Simulation summary

Formula & Space group & Case & Method & Remark & Result \\
\hline
Heusler Co₂FeSi & - & - & PBEsol+SOC & doubtful: the average over energy may be far from the value at the Fermi level itself, and can even change the other way & electronic density of states near the Fermi level (within about 0.2 eV) 1.185 states/eV per atom \\
Sc3C2 & R-3m & at 15 GPa & revTPSS & - & electronic density of states near the Fermi level (within about 0.2 eV) 0.546 states/eV per atom \\
TaCr₂C₂ & R3̄m & - & optPBE-vdW & - & electronic density of states near the Fermi level (within about 0.2 eV) 0.987 states/eV per atom \\
CaPtAl₄Ge₂ & R3̄m & - & PBEsol & - & electronic density of states near the Fermi level (within about 0.2 eV) 0.317 states/eV per atom \\
CaCdMg₄Cu₄ & P1̄ & - & PBEsol & - & electronic density of states near the Fermi level (within about 0.2 eV) 0.430 states/eV per atom \\
Mn3Fe2Pd2 & R3m & on the lattice of Mn3Fe2Co2 & LDA & - & electronic density of states near the Fermi level (within about 0.2 eV) 1.326 states/eV per atom \\
LuCoGa₅ & P4/mmm & uniaxial strain ε = -1.6% along [110] & PBEsol & - & electronic density of states near the Fermi level (within about 0.2 eV) 0.267 states/eV per atom; E_strain 1.880 meV per atom; stress along the uniaxial loading direction (positive for tension) -2.289 GPa \\
IrGe & P2₁/c & - & HSE12s & - & electronic density of states near the Fermi level (within about 0.2 eV) 0.047 states/eV per atom \\
TiNb₇ & P4/mmm & - & MS-PBEl & - & electronic density of states near the Fermi level (within about 0.2 eV) 1.628 states/eV per atom \\
LiNi₅ & R32 & - & r2SCAN & - & electronic density of states near the Fermi level (within about 0.2 eV) 1.107 states/eV per atom; spin polarization P close to the Fermi level -74.72 %; highest spin moment of any atom 0.691 Bohr magnetons; total energy with respect to the P6̄2m structure -12.18 meV per atom \\
Ba2ZnAl & Imm2 & - & optB88-vdW & doubtful: the k-mesh, or the interpolation on it, may be too coarse & electronic density of states near the Fermi level (within about 0.2 eV) 0.748 states/eV per atom; average Fermi velocity 3.661 10⁵ m/s \\
SnSTe & P2₁/m & - & rVV10 & - & electronic density of states near the Fermi level (within about 0.2 eV) 0.168 states/eV per atom; total energy with respect to the P2/m structure -36.06 meV per atom \\
Ag₇In & Fmmm & fixed Ag₇Al cell & TPSS & - & electronic density of states near the Fermi level (within about 0.2 eV) 0.276 states/eV per atom \\
Sc2Bi2TeSe & P4mm & +2% biaxial strain in the (100) plane & r2SCAN & - & electronic density of states near the Fermi level (within about 0.2 eV) 0.117 states/eV per atom; E_strain 3.586 meV per atom; mean in-plane normal stress in the tension-positive convention 1.189 GPa \\
ScHfAu₄Si₂ & Amm2 & - & vdW-DF3-opt2 & - & electronic density of states near the Fermi level (within about 0.2 eV) 0.312 states/eV per atom \\
Ti₃Ga₂ & P4/mbm & - & HSE06 & - & electronic density of states near the Fermi level (within about 0.2 eV) 0.753 states/eV per atom; isotropic shear modulus μ (Hill approximation) 90.44 GPa; Young's modulus E in the Hill approximation 221.7 GPa; c11 247.7 GPa; c12 63.33 GPa; c13 103.0 GPa \\
Zr₂MnZn & P4/mmm & pressure: 2.5 GPa & LDA & - & electronic density of states near the Fermi level (within about 0.2 eV) 0.741 states/eV per atom; average Fermi velocity 3.644 10⁵ m/s \\
1T-NbSe₂ & - & - & r2SCAN+D3(BJ) & - & electronic density of states near the Fermi level (within about 0.2 eV) 0.590 states/eV per atom; average Fermi velocity 4.622 10⁵ m/s \\
PtAg & Pm-3m & - & vdW-DF2 & - & electronic density of states near the Fermi level (within about 0.2 eV) 1.213 states/eV per atom; average Fermi velocity 2.931 10⁵ m/s \\
RuCo₂Pt₅Ni₂ & P2/m & - & PBEsol & - & electronic density of states near the Fermi level (within about 0.2 eV) 1.246 states/eV per atom; spin polarization P close to the Fermi level -37.84 %; isotropic shear modulus μ (Hill approximation) 123.1 GPa; Young's modulus E in the Hill approximation 319.2 GPa; highest spin moment of any atom 1.862 Bohr magnetons; isotropic Poisson ratio (VRH) 0.297 \\
Pt2Te3 & R-3m & - & r2SCAN & - & electronic density of states near the Fermi level (within about 0.2 eV) 0.256 states/eV per atom \\
ordered MgIn₀.₇₅Ga₀.₂₅ & P4/mmm & - & HSE06 & - & electronic density of states near the Fermi level (within about 0.2 eV) 0.330 states/eV per atom \\
Sn₂Zn₃Se₂Te₃ & Imm2 & - & r2SCAN & - & electronic density of states near the Fermi level (within about 0.2 eV) 0.209 states/eV per atom \\
Nb₄Au & Fmmm & - & BLYP & - & electronic density of states near the Fermi level (within about 0.2 eV) 0.890 states/eV per atom \\